Calculated properties

Within rev-vdW-DF2, tetragonal CuZrF₆ (I4/m) (remark: without LO-TO splitting) is found to have a highest Γ-point phonon frequency of 633 cm^-1.

Within PBEsol+DMFT, cubic TiRhAuSn (F4̄3m) is found to have a largest long-lived d-shell local moment in the paramagnetic state of 0.195 Bohr magnetons, a maximum equal-time d-shell moment of 1.609 Bohr magnetons and a quasiparticle mass renormalisation of 1.193.

rhombohedral MgCdCl₂ (R3̄m) was studied in optB86b-vdW, where its atomic volume equals 27.5 Å3/atom.

monoclinic Bi₂Se₅ (C2/m) was studied in rev-vdW-DF2, where its ΔEf equals -0.09 eV atom⁻¹.